Computed values

r2SCAN+rVV10 shifted to the HSE06 gap run on AgClCs₄I₂ (P2/m) finished: calculated onset above band gap = 0.03 eV, onset of direct absorption at 10 per μm = 2.82 eV, direct absorption at 589 nm = 0.00 per μm, efficiency of an ideal solar cell 0.5 μm thick by direct absorption = 9.2 %
DFT (r2SCAN) run on HfTa₄B₆ (hafnium tantalum boride) (Cmmm) finished: shear modulus = 235 GPa, Young's modulus = 556 GPa, Poisson ratio = 0.18, density = 13.5 g/cm³, hydrostatic bulk modulus = 291 GPa, universal anisotropy index = 0.10
DFT (r2SCAN) run on Ba2Cu2P2Te2O13 (C2/c) finished: elastic constant (C44) = 16.1 GPa, elastic constant (C55) = 57.8 GPa, elastic constant (C66) = 17.2 GPa, elastic constant (C15) = -4.5 GPa, elastic constant (C25) = -5.5 GPa, elastic constant (C35) = -16.0 GPa
r2SCAN + SOC run on Ba₂I₂Po (P3̄m1) finished: valence spin splitting = 0.00 meV, valence spin splitting coefficient α = 0.00 eV Å, conduction spin splitting = 0.00 meV, conduction spin splitting coefficient α = 0.00 eV Å
r2SCAN+rVV10 run on Rb4AsCl (I41/amd) finished: electron density of states mass = 0.20 m_e, effective density of conduction states at 300 K = 2.3e+18 per cm³, distance to the next conduction band = 1.10 eV, hole mass = 2.8 m_e, hole density of states mass = 5.0 m_e, effective density of valence states at 300 K = 2.8e+20 per cm³
DFT (r2SCAN) run on Sr2Pd2Ga (Immm) finished: nearest neighbours (Pd–Ga) = 2.58 Å, nearest neighbours (Sr–Pd) = 3.22 Å
r2SCAN+rVV10 run on CsCuScBr₆ (cesium copper scandium bromide) (P1) finished: electron density of states mass = 4.7 m_e, effective density of conduction states at 300 K = 2.5e+20 per cm³, distance to the next conduction band of its spin = 2.44 eV, distance to the conduction bottom of the other spin = 2.49 eV, hole mass = 3.8 m_e, hole density of states mass = 2.5 m_e
hybrid DFT (HSE06) run on NaRa₂NpO₆ (sodium radium neptunium oxide) (Fm3̄m) finished: calculated band gap = 3.1 eV
DFT (r2SCAN) run on intermetallic Au₆Zn₈Sn (R3̄) finished: absorption of a small sphere in water (400 to 700 nm) = 13 μm²/μm³, absorption of a small sphere in water (700 to 1350 nm) = 3.5 μm²/μm³
r2SCAN+U run on YCrSnO6 (Cc) finished: magnetic moment = 0.1 μB per atom
r2SCAN+rVV10 run on Ba₂Br₂O (Ibam) finished: mean Bader charge (Ba) = 1.52 e, mean Bader charge (O) = -1.42 e, mean Bader charge (Br) = -0.82 e
DFT (r2SCAN) run on TmZn₃P₃ (thulium zinc phosphide) (P6₃/mmc) finished: hole mass (in the ab plane) = 0.36 m_e, hole mass (along c) = 0.79 m_e
DFT (r2SCAN) run on Sc2Mn3Ni (C2/m) finished: bulk modulus = 75 GPa
DFT (r2SCAN) run on intermetallic La₂Mg₁₆In (R3m) finished: electrons per atom (filled shells, La 5d) = 3.0, band centre from the Fermi level (filled shells, La 5d) = -1.27 eV, electrons per atom (filled shells, La 4f) = 0.1, band centre from the Fermi level (filled shells, La 4f) = -0.84 eV, electrons per atom (filled shells, In 5s) = 1.6, band centre from the Fermi level (filled shells, In 5s) = -5.56 eV
r2SCAN shifted to the HSE06 gap run on Bi₃InO₆ (bismuth indium oxide) (R3̄) finished: refractive index at long wavelengths = 2.28, electronic permittivity = 5.19, refractive index at 589 nm = 2.38, birefringence at long wavelengths = 0.072, birefringence at 589 nm = 0.105, Abbe number = 15
DFT (r2SCAN) run on Ge₂N₂Sr₃ (P2₁/m) finished: states at the Fermi level = 0.15 per eV per atom
DFT (r2SCAN) run on MgAuF₆ (magnesium gold fluoride) (R3̄) finished: bulk modulus = 34 GPa
r2SCAN+rVV10 run on RbK₂BiCl₆ (rubidium potassium bismuth chloride) (R3) finished: nearest neighbours (Bi–Cl) = 2.70 Å, nearest neighbours (K–Cl) = 3.06 Å, nearest neighbours (Rb–Cl) = 3.16 Å
DFT (r2SCAN) run on ScIrB₄ (scandium iridium boride) (Pbam) finished: interband ε2 (3 eV) = 14, interband ε2 (5 eV) = 8.9
r2SCAN+U run on B₂NiO₆V (P1̄) finished: elastic constant (C44) = 77.3 GPa, elastic constant (C55) = 82.3 GPa, elastic constant (C66) = 99.1 GPa, elastic constant (C14) = -32.4 GPa, elastic constant (C15) = 3.2 GPa, elastic constant (C16) = -20.1 GPa
r2SCAN + SOC run on B₃H₈K (Cmcm) finished: valence spin splitting = 0.00 meV, valence spin splitting coefficient α = 0.00 eV Å, conduction spin splitting = 0.00 meV, conduction spin splitting coefficient α = 0.00 eV Å
r2SCAN+rVV10 run on CsBiBeTe₃ (cesium bismuth beryllium telluride) (P2₁/m) finished: mean Bader basin volume (Cs) = 39.3 Å³, mean Bader basin volume (Bi) = 25.9 Å³, mean Bader basin volume (Be) = 3.5 Å³, mean Bader basin volume (Te) = 47.7 Å³
r2SCAN + SOC run on C₅H₇N₅O₆ (P1̄) finished: r2SCAN gap with the coupling = 3.38 eV
DFT (r2SCAN) run on intermetallic HfZnGa (P6₃/mmc) finished: colour CIELAB (L*) = 75, colour CIELAB (a*) = 0.00, colour CIELAB (b*) = 4, colour CIELAB (C*) = 4
r2SCAN shifted to the HSE06 gap run on Rb₂TlAlO₄ (rubidium thallium aluminum oxide) (I4̄) finished: refractive index at long wavelengths = 1.81, electronic permittivity = 3.29, refractive index at 589 nm = 1.87, birefringence at long wavelengths = 0.056, birefringence at 589 nm = 0.058, Abbe number = 17
DFT (r2SCAN) run on Ba₂NbOS₃ (Immm) finished: mean Bader charge (Ba) = 1.48 e, mean Bader charge (Nb) = 2.14 e, mean Bader charge (O) = -1.23 e, mean Bader charge (S) = -1.29 e
r2SCAN+rVV10 run on Ba₂HfSSe₃ (Immm) finished: shear modulus = 29.5 GPa, Young's modulus = 75.6 GPa, Poisson ratio = 0.28, density = 5.78 g/cm³, hydrostatic bulk modulus = 57.1 GPa, universal anisotropy index = 0.74
DFT (r2SCAN) run on intermetallic Y₄MgPt (F4̄3m) finished: magnetic moment = 0.1 μB per atom
r2SCAN+U run on LiFe4CrO8 (C2/m) finished: electron effective mass = 2.40 electron masses
DFT (r2SCAN) run on intermetallic Ti₄RhPd₃ (P4/mmm) (remark: metallic, and in good metals electrons carry most of the heat) finished: bulk over shear modulus = 2.77, longitudinal sound speed = 5.55 km/s, transverse sound speed = 2.74 km/s, mean sound speed = 3.08 km/s, Debye temperature = 369 K, minimum lattice thermal conductivity = 1.0 W/(m K)
DFT (r2SCAN) run on BBiSc₃ (Cmmm) finished: mean Bader basin volume (Sc) = 13.1 Å³, mean Bader basin volume (B) = 22.5 Å³, mean Bader basin volume (Bi) = 42.9 Å³
DFT (r2SCAN) run on intermetallic Ta₄MoFe (P4/mmm) finished: mean Bader charge (Ta) = 0.35 e, mean Bader charge (Mo) = -0.58 e, mean Bader charge (Fe) = -0.80 e